According to r2SCAN+rVV10, a 2-atom Nb cluster on bare CoSi2(111), ending in a Si-Co-Si trilayer (lowest form found, unreacted with the surface) (remark: this method missed its lab check) has an average adatom–adatom binding energy per atom of the cluster, isolated-adatom reference (positive = attractive) of -1.23 eV, a binding energy of one atom to the rest of the adsorbed cluster, relative to an isolated adatom (positive if bound) of -2.46 eV, an E$_f$/atom, referenced to the bulk metal of 0.45 eV and an E$_b$ = (E$_{slab}$ + n E$_{atom}$ − E$_{cluster}$/slab)/n of 6.31 eV.
According to r2SCAN on HSE06 geometries, the nitrogen-tantalum pair ($\mathrm{N_{O}}$–$\mathrm{Ta_{Zr}}$) in monoclinic ZrO$_2$ (space group #14) (charge -1, spin 1/2, on the O site with 4 Zr at a mean 2.21 Å, about C1 symmetry, nucleus: Zr with 6 O at 2.08 to 2.29 Å and 1 N at 2.12 Å, 3.93 Å from the atom with the most spin) (remark: hardly checked against measurements for such a metal; the isotropic part is numerically unsure by about 3 MHz; the isotropic part lacks core polarization; in a test radical the isotropic part was over 25% off the all-electron value) has a ⁹¹Zr Fermi contact term A$_{iso}$ of -1.83 MHz.
According to r2SCAN+rVV10, InMe3 adsorbed on Pt(111), with a quarter layer of O in fcc hollows (2×2) (coverage 0.94 per nm², intact) (remark: at best metastable, as a reacted form is lower in r2SCAN+rVV10) has a shortest In_ads–Pt_surf bond distance of 3.17 Å and a largest In-C bond length change, adsorbed minus free molecule of 0.029 Å.
At the PBEsol on HSE06 geometries level, the aluminum-nitrogen pair ($\mathrm{Al_{Hf}}$–$\mathrm{N_{O}}$) in polar orthorhombic HfO$_2$ (space group #29) (charge -1, spin 1/2, on the O site with 3 Hf at a mean 2.10 Å, about C1 symmetry, nucleus: Hf with 6 O at 2.02 to 2.31 Å and 1 N at 2.22 Å, 2.22 Å from the atom with the most spin, mean of 2 alike) (remark: the electron may be partly the host's own; the isotropic part lacks core polarization) shows an A$_{iso}$(¹⁷⁷Hf) of -16.3 MHz and an axial part (A∥ − A$_{iso}$)/2 of the ¹⁷⁷Hf hyperfine tensor of 0.64 MHz.